First-principles data

* β-NaFeO2-type MgN2Sn: r²SCAN+rVV10 shear modulus 66 GPa, Young's modulus 170 GPa
* CaFeV(P2O7)2 [P1]: r²SCAN+U shear modulus 37 GPa, Young's modulus 92 GPa
* defect chalcopyrite In2Te4Zn: r²SCAN+rVV10 shear modulus 18 GPa, Young's modulus 45 GPa
* Li2CdSnSe4 [Pmn21]: r²SCAN+rVV10 shear modulus 13 GPa, Young's modulus 35 GPa